{"formula": "NiAs-type BaO", "sg": "P63/mmc", "case": "Gd substituting for Ba, 1 in 18", "xc": "PET-OMat-S (machine-learned potential)", "energy of substitution [eV]": -1.56}